According to BLYP, a two-dimensional (2D) nanosheet of ordered Sn0.5Ge0.5O (remark: doubtful: it includes the strain energy of another functional's geometry) has an energy of mixing from SnO and GeO as such sheets of 16.23 meV/atom.